r2SCAN+rVV10 gives RbCl (rubidium chloride) (Pm-3m) a hole self-trapping energy of 0.81 eV and a depth of the self-trapped hole's level of 2.59 eV. DFT (r2SCAN) gives calcite-type scandium borate (R-3c) a hole self-trapping energy of 0.73 eV and a depth of the self-trapped hole's level of 1.99 eV. DFT (r2SCAN) predicts that Li$_{2}$BeCl$_{4}$ (lithium beryllium chloride) (Fd-3m) has a hole self-trapping energy of 0.94 eV and a depth of the self-trapped hole's level of 2.74 eV. r2SCAN+rVV10 predicts that Ba$_{2}$Ca(O$_{2}$)$_{3}$ (C2/c) has a hole self-trapping energy of 1.12 eV and a depth of the self-trapped hole's level of 2.53 eV.